First-principles data

tetragonal K$_2$SrCeF$_8$ (I$\bar{4}$m2)
functional: r²SCAN+SOC
r2SCAN gap with SOC: 2.87 eV

trigonal Ga$_2$HfBr$_6$ (P$\bar{3}$1m)
functional: r²SCAN+SOC
r2SCAN gap with SOC: 2.34 eV

rhombohedral Sb$_2$TeS$_2$ (R3m)
functional: r²SCAN+SOC
r2SCAN gap with SOC: 0.50 eV

trigonal Ta$_3$TeI$_4$Br$_3$ (P3m1)
functional: r²SCAN+SOC
r2SCAN gap with SOC: 0.87 eV

penkvilksite-1M (Na$_2$TiSi$_4$O$_{11}$·2H$_2$O)
functional: r²SCAN+SOC
r2SCAN gap with SOC: 3.88 eV

monoclinic NbVCo$_2$Si$_2$ (Pm)
functional: r²SCAN+SOC
r2SCAN gap with SOC: 0.81 eV

Rb2Ag2MgCl6 (R-3m)
functional: r²SCAN+SOC
r2SCAN gap with SOC: 3.13 eV

triclinic C$_4$H$_6$N$_4$O$_3$S$_2$ (P$\bar{1}$)
functional: r²SCAN+SOC
r2SCAN gap with SOC: 3.54 eV

rhombohedral Rb$_2$CdSnCl$_6$ (R$\bar{3}$)
functional: r²SCAN+SOC
r2SCAN gap with SOC: 2.43 eV

orthorhombic FeTeS (Pmn2$_1$)
functional: r²SCAN+SOC
r2SCAN gap with SOC: 0.70 eV

monoclinic BaPdCl$_6$ (C2/c)
functional: r²SCAN+SOC
r2SCAN gap with SOC: 1.44 eV

orthorhombic Cs$_2$SnAs$_2$ (Ibam)
functional: r²SCAN+SOC
r2SCAN gap with SOC: 1.35 eV

monoclinic Rb$_2$KTl$_3$F$_6$ (C2/m)
functional: r²SCAN+SOC
r2SCAN gap with SOC: 3.76 eV

C6H20Cl2N4O4S (C2/c)
functional: r²SCAN+SOC
r2SCAN gap with SOC: 4.47 eV

AgW2O2F9 (P2/c)
functional: r²SCAN+SOC
r2SCAN gap with SOC: 3.05 eV

orthorhombic CaAl$_4$Se$_7$ (Pmn2$_1$)
functional: r²SCAN+SOC
r2SCAN gap with SOC: 3.09 eV

monoclinic Sb$_4$O$_5$F$_2$ (P2$_1$/c)
functional: r²SCAN+SOC
r2SCAN gap with SOC: 3.22 eV

triclinic BaTa$_2$F$_{12}$ (P1)
functional: r²SCAN+SOC
r2SCAN gap with SOC: 6.31 eV

15R-ZnS (R3m)
functional: r²SCAN+SOC
r2SCAN gap with SOC: 2.71 eV
experimental value: ZnS (sphalerite, F-43m): band gap 3.6 eV

cubic tricalcium diphosphide (Ia$\bar{3}$)
functional: r²SCAN+SOC
r2SCAN gap with SOC: 2.23 eV

Na3PaO4 (Fmmm)
functional: r²SCAN+SOC
r2SCAN gap with SOC: 3.18 eV

cubic AuSbF$_6$ (Fm$\bar{3}$m)
functional: r²SCAN+SOC
r2SCAN gap with SOC: 0.45 eV

Sr6BiSb2P (P21/c)
functional: r²SCAN+SOC
r2SCAN gap with SOC: 0.88 eV

trigonal LiTlGeF$_6$ (P312)
functional: r²SCAN+SOC
r2SCAN gap with SOC: 5.23 eV

delta-calcium tellurite
functional: r²SCAN+SOC
r2SCAN gap with SOC: 3.88 eV

triclinic C$_{11}$H$_{17}$Br$_2$N$_3$Zn (P$\bar{1}$)
functional: r²SCAN+SOC
r2SCAN gap with SOC: 2.49 eV

orthorhombic Na$_2$Zn$_2$Si$_2$O$_7$ (Ama2)
functional: r²SCAN+SOC
r2SCAN gap with SOC: 4.06 eV

C20H14OS (P21/m)
functional: r²SCAN+SOC
r2SCAN gap with SOC: 1.44 eV

orthorhombic Rb$_2$MoO$_2$F$_4$ (Ama2)
functional: r²SCAN+SOC
r2SCAN gap with SOC: 3.87 eV

monoclinic C$_{10}$H$_{10}$N$_8$O$_6$S (C2/c)
functional: r²SCAN+SOC
r2SCAN gap with SOC: 3.42 eV

monoclinic caesium dihydrogen phosphate (P2$_1$/m)
functional: r²SCAN+SOC
r2SCAN gap with SOC: 5.99 eV

tetragonal BaSrHfS$_4$ (I4mm)
functional: r²SCAN+SOC
r2SCAN gap with SOC: 1.02 eV